{"compound": "thermal Ir ALD on Ir(111) (IrCl3/purge/AlH3(N(CH3)3)/purge)", "system": "doses: 10 Pa for 2 s then 100 Pa for 10 s, with 5 s purges", "method": "a mean-field microkinetic model on RPBE//rev-vdW-DF2 (worse than guessing on published processes)", "remark": "this model missed its lab check; some by-products' volatility is assumed; unlimited, CVD-like growth from an endless supply of gas, off the film's composition; the co-reactant alone keeps depositing its own metal", "net Ir growth per cycle (300 °C) [atoms/nm²]": 20}
{"compound": "low quartz (silicon dioxide)", "system": "S at the O position neighboring interstitial O, in the q = -2 charge state", "method": "r2SCAN", "Bader charge of O (one atom 3.4 Å from the defect's centre) [e]": -1.62, "Bader charge of O (one atom 3.6 Å from the defect's centre) [e]": -1.62, "Bader charge of Si (one atom 3.7 Å from the defect's centre) [e]": 3.05, "Bader charge of O (one atom 4.0 Å from the defect's centre) [e]": -1.61, "Bader charge of Si (one atom 4.0 Å from the defect's centre) [e]": 3.25, "Bader charge of Si (one atom 4.1 Å from the defect's centre) [e]": 3.21}
{"compound": "free-standing (101) slab of polar orthorhombic (Pca21) HfO2 with 7 cation layers", "system": "without surface passivation, polar axis along [001]", "method": "HSE06 on r2SCAN+rVV10 geometries", "remark": "not checked against measurements", "energy of the crystal that it was cut from relative to the bulk monoclinic (P21/c) phase [meV per cation]": 72.4}
{"compound": "non-crystalline InGaZnO4", "system": "In atom (with a share of the trapped electrons; neighbours O at 2.16, 2.23, 2.32 and 2.39 Å; nearest metal Ga at 3.30 Å; 3.45 Å from the defect) at interstitial H (charge -1; as a hydroxyl; nearest metals Ga at 2.4 Å, Ga at 2.5 Å, Ga at 2.7 Å, In at 2.8 Å and Ga at 2.9 Å)", "method": "HSE06 ΔSCF on r2SCAN geometries", "remark": "not checked against measurements; a learned potential made the glass; it may ionize in a larger cell; metals trap two of the electrons, and in HSE06 such forms are almost never as stable as charge +1; without the cell's charged background, about 0.2 eV higher per unit of positive charge", "core-level In 3d binding-energy shift (relative to its element's mean in the defect-free film) [eV]": -1.40}
{"compound": "the Σ13 (510)[001] symmetric tilt grain boundary in CsCl-type NiAl", "method": "r2SCAN + Landauer transport", "remark": "this method missed its lab check on pure metals' clean boundaries", "specific resistance [fΩ m²]": 0.476, "mean electron reflection probability [%]": 32.0, "Landauer conductance per area [×10¹⁵ S/m²]": 0.6722}
{"compound": "TaF5 precursor or reactant on an unpassivated cubic TaN (100) surface, distorted", "system": "coverage 0.65 × 10¹⁴ cm⁻², molecular state", "method": "vdW-DF2", "remark": "distant slab atoms move, so it may depend on the cell's size; the thin slab distorts; the surface is metastable, as it has a lower form", "shortest bond from adsorbate Ta to surface N [Å]": 2.13}
{"compound": "dinickel silicide", "space_group": "Pnma", "system": "substitutional Ni on the Si sublattice paired with a single Si vacancy", "method": "RPBE", "remark": "the same calculation in r2SCAN missed its lab check on diffusion in compounds", "migration barrier (along b) [eV]": 1.01, "activation energy of diffusion, formation plus migration (along b, stoichiometric crystal at 300 °C) [eV]": 2.70, "migration barrier counted from the lowest metastable state on its path (along b) [eV]": 0.97}
{"compound": "gaseous AlMeBr", "system": "name: bromo(methyl)aluminium", "method": "r2SCAN-D4//ωB97X-D3(BJ)", "adiabatic ionization energy [eV]": 6.96}
{"compound": "the aqueous oxidation of the Si-Si bond of Si(SiH3)3-SiH3 (a cluster model of silicon) by HO2⁻", "system": "3 further explicit waters, etchant at 1 mol/L, multistep oxidation", "method": "LC-ωPBE-D3(BJ)/SMD//B3LYP-D4", "remark": "this method missed its lab check", "Gibbs energy barrier at 25 °C (largest rise from the reactants or any minimum reached first) [kJ/mol]": 70.7, "log10 of the Eyring rate per bond in s⁻¹ (25 °C, 1 mol/L of etchant)": 0.4}
{"compound": "alpha-aluminium oxide", "space_group": "R-3c", "system": "Ta at the Al position, +2 charge state, excluding phonon scattering by free carriers, isotropic average", "method": "PBEsol (partly with r2SCAN force constants) + T-matrix and Boltzmann transport", "remark": "the same calculation in r2SCAN missed its lab check on dopants that give free carriers; the defect's scattering is probably a little low; may not be converged in the phonon mesh", "threshold defect concentration (lowering the lattice thermal conductivity at 300 K by 10%) [cm⁻³]": 1.3e+19, "threshold defect concentration (lowering the lattice thermal conductivity at 300 K by 50%) [cm⁻³]": 2.3e+20}
{"compound": "gas-phase reaction PdMe2(PMe3)2 → PdMe(PMe3)2 + Me", "method": "a collision-limit estimate on r2SCAN-D4//PBE0-D3(BJ)", "remark": "not checked against measurements", "log10 of an upper bound on the high-pressure rate constant in s⁻¹ (200 °C)": -4.1, "log10 of an upper bound on the high-pressure rate constant in s⁻¹ (300 °C)": 0.0, "log10 of an upper bound on the high-pressure rate constant in s⁻¹ (400 °C)": 2.8}
{"compound": "bare W(110)", "system": "reaction Hf(MeCp)2Me(OMe) → C14H19HfO* + H* (by C-H scission; Hf(MeCp)2Me(OMe) = methoxo(methyl)bis(methylcyclopentadienyl)hafnium) at a full inhibitor layer of pyridine (bound by pyridine → C5H4N* + ½ H2; 4.7 per nm²), less one molecule per cell,, 1.48 nm² cell, gas at 10 Pa", "method": "transition-state theory on r2SCAN+rVV10", "remark": "not checked against measurements; the reference layer relaxed to a lower form; with estimated vibrations", "Arrhenius activation energy of the reaction from the adsorbed state (250 °C) [eV]": 1.21, "log10 of the prefactor of the reaction from the adsorbed state in s⁻¹ (250 °C)": 10.7, "log10 of the rate constant of the reaction from the adsorbed state in s⁻¹ (250 °C)": -1.0, "log10 of the reaction probability per collision (250 °C)": -11.0}
{"compound": "adsorbed BCl3 on bare Pd(111)", "system": "coverage 0.95 × 10¹⁴ cm⁻², molecular state", "method": "rev-vdW-DF2", "shortest bond from adsorbate B to surface Pd [Å]": 2.05}
{"compound": "gas-phase dissociative electron attachment e⁻ + SnH2Et → SnH2 + C2H5⁻", "method": "ωB97M-V//ωB97X-D3(BJ)", "remark": "not checked against measurements", "thermochemical threshold energy at 0 K [eV]": 1.79}
{"compound": "isolated I⁰–Ir⁰ atom pair", "system": "head-on impact, CM-frame energies, lowest electronic state obtained", "method": "scalar-relativistic MP2", "remark": "not checked against measurements", "distance of closest approach (at 300 eV) [Å]": 1.020, "distance of closest approach (at 1000 eV) [Å]": 0.765, "distance of closest approach (at 3000 eV) [Å]": 0.564}
{"compound": "intermediate in the aqueous oxidation of the Si-Si bond of SiH(OSiH3)2-SiH3 (a cluster model of silicon's native oxide) by HO2⁻", "system": "3 further explicit waters, etchant at 1 mol/L, multistep oxidation; at this point: adduct", "method": "ωB97M-V/SMD//B3LYP-D4", "Si-Si Wiberg bond order (bond to the leaving group)": 0.86, "intrinsic atomic orbital charge on the central Si [e]": 1.23, "intrinsic atomic orbital charge on the leaving Si [e]": 0.29}
{"compound": "gaseous SnH3(SiMe3)", "system": "name: trihydrido(trimethylsilyl)tin", "method": "ωB97M-V without VV10//ωB97X-D3(BJ)", "dipole moment [D]": 1.90}
{"compound": "the reaction SiI2N(C(CH3)(NCH3))(CH3)* → Me-amd* + SiI2* on Ni/Si-terminated NiSi(111)", "system": "Me-amd: N,N'-dimethylacetamidinate", "method": "r2SCAN+rVV10//rev-vdW-DF2", "remark": "the same calculation in rev-vdW-DF2 missed its lab check; only an estimate, as no saddle converged", "activation barrier from the adsorbed reactant [eV]": 0.56}
{"compound": "amorphous Si3N4 with 4.3 NH2 and 4.3 NH per nm²", "system": "trichloro(propyl)silane adsorbed, 1.16 nm² cell", "method": "rev-vdW-DF2//r2SCAN+rVV10", "remark": "not checked against measurements; one patch of a glass that a learned potential made; the slab has a lower form", "molecular adsorption energy (negative if bound) [eV]": -0.61}
{"compound": "a-In-Ga-O (cation ratio In:Ga = 3:1)", "system": "In atom (bonded to 5 O at 2.03 to 2.24 Å), melt-quench model no. 2, without defects", "method": "r2SCAN with semicore states", "remark": "such values missed their lab check, which had only other elements; a learned potential made the glass", "quadrupole coupling C_Q of ¹¹⁵In [MHz]": 499}
{"compound": "BN", "space_group": "P63mc", "system": "slip by 1/3[-12-10] on (10-10), between atomic planes 1.47 Å apart", "method": "PBEsol on r2SCAN geometries", "remark": "not checked against measurements", "unstable stacking fault energy (relaxed only along the normal) [mJ/m²]": 5940}
{"compound": "Hf0.5Zr0.5O2 + 6.25 at.% Ga (cation basis), orthorhombic Pbca, antipolar, with 1.56% of O sites empty to balance the dopant charge", "system": "in-plane lattice fixed to the polar phase's (111) plane at 0% biaxial strain, most stable orientation of this phase, one Hf15Zr15Ga2O63 special quasirandom structure", "method": "HSE06 on r2SCAN+rVV10 geometries", "remark": "not checked against measurements", "highest filled level relative to the polar Pca21 film's (aligned at the anions) [eV]": -0.01, "lowest empty level relative to the polar Pca21 film's (aligned at the anions) [eV]": 0.11}
{"compound": "cadmium telluride", "system": "H interstitial defect neighboring a H interstitial defect, most favourable atomic arrangement for each defect charge", "method": "HSE06", "remark": "not checked against measurements", "lowest principal value of the elastic dipole (positive if it expands the crystal) (charge 0) [eV]": 1.1, "middle principal value of the elastic dipole (positive if it expands the crystal) (charge 0) [eV]": 1.5, "highest principal value of the elastic dipole (positive if it expands the crystal) (charge 0) [eV]": 1.5}
{"compound": "CuAl2", "space_group": "I4/mcm", "system": "free-standing 1.48 nm diameter [100] nanowire, 72 atoms per repeat, as Al48Cu24, 300 K, current along the wire", "method": "PBEsol on rescaled r2SCAN geometries", "remark": "not checked against measurements; partly reconstructed from the ideal cut; the k-mesh may miscount a channel", "ballistic conductance [G₀]": 12.2, "ballistic conductance per cross-sectional area [×10¹⁵ S/m²]": 0.544, "ratio to the bulk's ballistic conductance per area": 0.570, "ratio to the bulk's conductivity (at the same constant relaxation time)": 0.337}
{"compound": "non-crystalline Ga2O3", "system": "Ga atom (with a share of the trapped electrons; neighbours O at 1.93, 1.96 and 2.09 Å; nearest metal Ga at 2.57 Å; 3.83 Å from the defect) at an O vacancy holding one H (charge -1; as H on metal; the missing O was bonded to 3 Ga; nearest metals Ga at 1.8 Å, Ga at 1.9 Å, Ga at 2.4 Å, Ga at 3.3 Å and Ga at 3.6 Å)", "method": "HSE06 on r2SCAN geometries", "remark": "such values missed their lab check; a learned potential made the glass; metals trap two of the electrons, and in HSE06 such forms are almost never as stable as charge +1", "quadrupole coupling C_Q of ⁷¹Ga [MHz]": -31.4, "field-gradient asymmetry η": 0.55}
{"compound": "Ca3Pd2", "space_group": "R-3", "system": "at the r2SCAN equilibrium geometry", "method": "LAK + Boltzmann transport with a constant mean free path", "remark": "not checked against measurements", "transverse orbital magnetoresistance Δρ/ρ (averaged over three axes, with field times mean free path at 100 T nm) [%]": 3.7, "transverse orbital magnetoresistance Δρ/ρ (averaged over three axes, with field times mean free path at 1000 T nm) [%]": 90, "longitudinal orbital magnetoresistance Δρ/ρ (averaged over three axes, with field times mean free path at 100 T nm) [%]": 2.2, "longitudinal orbital magnetoresistance Δρ/ρ (averaged over three axes, with field times mean free path at 1000 T nm) [%]": 44}
{"compound": "dissociation of adsorbed CH3C(CH)CHC(CH)CH3 into adsorbed CH3C(C)CHC(CH)CH3 and H on Ru(10-15)", "method": "rev-vdW-DF2", "remark": "not checked against measurements", "reaction energy (each species adsorbed separately) [eV]": -0.78}
{"compound": "gas-phase ion-pair formation e⁻ + GeHMe → GeMe⁺ + H⁻ + e⁻", "method": "PBE0-D3(BJ)//ωB97X-D3(BJ)", "remark": "not checked against measurements", "thermochemical threshold energy at 0 K [eV]": 9.22}
{"compound": "sinoite (disilicon dinitride oxide)", "system": "Ga at the Si position", "method": "r2SCAN with HSE06 band edges", "remark": "a further charge may be stable; this method missed its lab check", "highest stable charge [e]": 0.00, "lowest stable charge [e]": -3}
{"compound": "isolated Be⁰–Pt⁰ atom pair", "system": "head-on impact, CM-frame energies, lowest electronic state obtained", "method": "scalar-relativistic MP2", "remark": "not checked against measurements; lacks spin-orbit coupling, which matters here", "distance of closest approach (at 1 eV) [Å]": 1.383, "distance of closest approach (at 3 eV) [Å]": 1.328, "distance of closest approach (at 10 eV) [Å]": 1.202, "distance of closest approach (at 30 eV) [Å]": 1.027, "distance of closest approach (at 100 eV) [Å]": 0.797}
{"compound": "splitting of adsorbed MoOI4 into adsorbed MoI4 and one oxygen adatom on the silicon-terminated (10-11) plane of hexagonal MoSi2", "method": "optB88-vdW//rev-vdW-DF2", "remark": "this method puts whole depositions too far uphill; the surface itself rearranges", "reaction energy (each species adsorbed separately) [eV]": -0.65}
{"compound": "aq. HO2⁻ oxidation of SiH2(OH)-SiH2SiH3 (Si-Si bond, Si cluster model)", "system": "1 M etchant, +3 explicit H2O, multi-step oxidation", "method": "PBE0-D3(BJ)/SMD//B3LYP-D4", "remark": "this method missed its lab check", "Gibbs energy of the reactant complex relative to the separated reactants (25 °C) [kJ/mol]": -10.9, "Gibbs energy of the first transition state relative to the separated reactants (Si-O forms, 25 °C) [kJ/mol]": 21.1, "Gibbs energy of the intermediate relative to the separated reactants (adduct, 25 °C) [kJ/mol]": 1.0, "Gibbs energy of the second transition state relative to the separated reactants (Si-O forms, Si-Si breaks, O-O breaks and H transfer, 25 °C) [kJ/mol]": 8.5, "Gibbs energy of the product complex relative to the separated reactants (25 °C) [kJ/mol]": -511.4}